At the PBE0-D3(BJ)/SMD//B3LYP-D4 level, Si-O cleavage by aqueous HF/H3PO4 in a Si(OH)F2-OSiH3 cluster representing SiO2 (1 M pre-complexed etchant, +3 explicit H2O, associative route) (remark: this method missed its lab check) shows an effective activation Gibbs energy at 25 °C (maximum rise above the lowest preceding minimum, reactants included) of 43.7 kJ/mol and a lg(k/s⁻¹) per bond from Eyring theory at 25 °C and c(preassociated etchant) = 1 mol/L of 5.1.

According to ωB97M-V/SMD//B3LYP-D4, the aqueous cleavage of the Si-H bond of SiH(SiH3)2-H (a cluster model of silicon) by HF2⁻ (4 further explicit waters, etchant at 1 mol/L, associative path) (remark: this method missed its lab check) has an effective activation Gibbs energy at 25 °C (maximum rise above the lowest preceding minimum, reactants included) of 79.1 kJ/mol, a per-bond log10 TST rate (rate in s⁻¹) for 1 M etchant at T = 25 °C of -1.1 and a common logarithm of the per-bond second-order rate constant k_2 in L mol⁻¹ s⁻¹ (Eyring theory, 25 °C, infinite dilution) of -1.1.

At the PBE0-D3(BJ)/SMD//B3LYP-D4 level, the aqueous cleavage of the Si-H bond of Si(NH2)3-H (a cluster model of hydrogen-rich nitride or polysilazane) by water (in neat water with 3 additional explicit waters, associative route) (remark: this method missed its lab check; probably overstates the barrier, as another protonated group would leave first) shows a largest free energy barrier at 25 °C measured from the reactants or any preceding on- or off-pathway minimum of 91.4 kJ/mol and a log10 of the Eyring rate constant per bond (s⁻¹) in pure water at 25 °C of -3.2.

According to DLPNO-CCSD(T)/CBS//B3LYP-D4 plus ωB97M-V/SMD solvation, HF2⁻-induced splitting of Si(OH)F2-OSiH3 (SiO2 model cluster) at its Si–O bond under aqueous conditions (no further explicit waters, etchant at 1 mol/L, associative path) (remark: this method missed its lab check; with so few waters the separated reactants lie too high, so the etchant seems too reactive) has an effective activation Gibbs energy at 25 °C (maximum rise above the lowest preceding minimum, reactants included) of 49.8 kJ/mol and a per-bond log10 TST rate (rate in s⁻¹) for 1 M etchant at T = 25 °C of 4.1.

At the ωB97M-V/C-PCM//B3LYP-D4 level, the aqueous cleavage of the Al-N bond of [Al(OH)3-NH2]⁻ (a cluster model of AlN in an alkali) by H2O2 (keeping its O-O bond) (3 further explicit waters, etchant at 1 mol/L, a path on which the metal first binds the new group) (remark: this method missed its lab check; the metal has fewer neighbors than in many solids, so may react far more easily than its film; the metal may hold too few waters; ωB97M-V's barriers on metals are below measured ones) shows an effective activation Gibbs energy at 25 °C (maximum rise above the lowest preceding minimum, reactants included) of 43.1 kJ/mol and a per-bond log10 TST rate (rate in s⁻¹) for 1 M etchant at T = 25 °C of 5.2.

At the ωB97M-V/C-PCM//B3LYP-D4 level, the aqueous cleavage of the Si-N bond of Si(OH)3-N(SiH3)2 (a cluster model of silicon nitride) by two HF (3 further explicit waters, etchant at 1 mol/L, its parts already together, an alternative to the lowest path found, associative path) (remark: this method missed its lab check; ωB97M-V's Si-N barriers are far below those from measured etch rates) shows an effective activation Gibbs energy at 25 °C (maximum rise above the lowest preceding minimum, reactants included) of 68.9 kJ/mol.

According to PBE0-D3(BJ)/SMD//B3LYP-D4, the aqueous cleavage of the Si-O bond of Si(OSiH3)2(OH)-OSiH3 (a cluster model of SiO2) by HF with HCl (3 further explicit waters, etchant at 1 mol/L, its parts already together, associative path) (remark: this method missed its lab check) has an effective activation Gibbs energy at 25 °C (maximum rise above the lowest preceding minimum, reactants included) of 72.5 kJ/mol and a lg(k/s⁻¹) per bond from Eyring theory at 25 °C and c(preassociated etchant) = 1 mol/L of 0.1.

At the ωB97M-V/C-PCM//B3LYP-D4 level, the aqueous cleavage of the Si-O bond of Si(OH)3-OH by HF (2 further explicit waters, etchant at 1 mol/L, associative path) (remark: this method missed its lab check) shows an effective activation Gibbs energy at 25 °C (maximum rise above the lowest preceding minimum, reactants included) of 77.1 kJ/mol and a per-bond log10 TST rate (rate in s⁻¹) for 1 M etchant at T = 25 °C of -0.7.

At the ωB97M-V/SMD//B3LYP-D4 level, the aqueous cleavage of the Si-O bond of Si(CH3)(OH)2-OSi(OH)3 (a cluster model of a low-k organosilicate) by OH⁻ (3 further explicit waters, etchant at 1 mol/L, associative path) (remark: this method missed its lab check) shows an effective activation Gibbs energy at 25 °C (maximum rise above the lowest preceding minimum, reactants included) of 58.9 kJ/mol, a per-bond log10 TST rate (rate in s⁻¹) for 1 M etchant at T = 25 °C of 2.5 and a common logarithm of the per-bond second-order rate constant k_2 in L mol⁻¹ s⁻¹ (Eyring theory, 25 °C, infinite dilution) of 6.2.

At the LC-ωPBE-D3(BJ)/SMD//B3LYP-D4 level, the aqueous cleavage of the In-O bond of In(OH)F(H2O)-OIn(OH)2(H2O) (a cluster model of In2O3) by HCl (3 further explicit waters, etchant at 1 mol/L, its parts already together, an alternative to the lowest path found, a path on which the metal first binds the new group) (remark: this method missed its lab check; the metal has fewer neighbors than in many solids, so may react far more easily than its film; the metal may hold too few waters; ωB97M-V's barriers on metals are below measured ones; forms with a further bridge, which can be much lower, were left out) shows an effective activation Gibbs energy at 25 °C (maximum rise above the lowest preceding minimum, reactants included) of 43.2 kJ/mol.

At the LC-ωPBE-D3(BJ)/SMD//B3LYP-D4 level, the aqueous cleavage of the Si-O bond of SiF3-OSiH3 (a cluster model of SiO2) by H3PO4 (3 further explicit waters, etchant at 1 mol/L, an alternative to the lowest path found, associative path) (remark: this method missed its lab check; rough, as a constrained structure stands in for a saddle) shows an effective activation Gibbs energy at 25 °C (maximum rise above the lowest preceding minimum, reactants included) of 50.6 kJ/mol.

At the r²SCAN-D4/SMD//B3LYP-D4 level, the aqueous cleavage of the Ga-P bond of GaCl2(H2O)-PH2 (a cluster model of GaP) by OH⁻ (3 further explicit waters, etchant at 1 mol/L, an alternative to the lowest path found, hydrolysis) (remark: this method missed its lab check; the metal has fewer neighbors than in many solids, so may react far more easily than its film; the metal may hold too few waters; ωB97M-V's barriers on metals are below measured ones) shows an effective activation Gibbs energy at 25 °C (maximum rise above the lowest preceding minimum, reactants included) of 95.4 kJ/mol.

According to ωB97M-V/C-PCM//B3LYP-D4, H2PO4⁻-assisted hydrolysis of the Si–O bond in Si(OH)F2-OSiH3 (SiO2 cluster model) in aqueous solution (3 extra explicit H2O, [etchant] = 1 M, associative alternative to the lowest pathway found) (remark: this method missed its lab check) has an effective activation Gibbs energy at 25 °C (maximum rise above the lowest preceding minimum, reactants included) of 42.4 kJ/mol.

At the ωB97M-V/C-PCM//B3LYP-D4 level, the reaction in which Br2 oxidizes the Si-Si bond of the silicon model cluster Si(OH)3-SiH3 in water (one-step oxidation, [etchant] = 1 M, 3 extra explicit H2O) (remark: this method missed its lab check) shows an effective activation Gibbs energy at 25 °C (maximum rise above the lowest preceding minimum, reactants included) of 82.2 kJ/mol and a per-bond log10 TST rate (rate in s⁻¹) for 1 M etchant at T = 25 °C of -1.6.

At the ωB97M-V/C-PCM//B3LYP-D4 level, aqueous acid attack by H3O⁺ on cluster-modeled SiO2 (Si(OH)3-OSiH3) with hydrolytic Si-O bond rupture (3 extra explicit H2O, [etchant] = 1 M, associative alternative to the lowest pathway found) (remark: this method missed its lab check; probably too high, as the hydronium must stay beside the bond) shows an effective activation Gibbs energy at 25 °C (maximum rise above the lowest preceding minimum, reactants included) of 92.4 kJ/mol.

According to ωB97M-V/SMD//B3LYP-D4, the aqueous Ge(GeH3)2F-H + HF2⁻ reaction (Ge–H scission in a cluster model of Ge) (with 3 extra explicit water molecules and 1 M etchant, via a direct route with no adduct, other than the lowest route identified) (remark: this method missed its lab check; ωB97M-V's barriers for Ge and SiGe are far above those from measured etch rates) has an effective activation Gibbs energy at 25 °C (maximum rise above the lowest preceding minimum, reactants included) of 120.0 kJ/mol.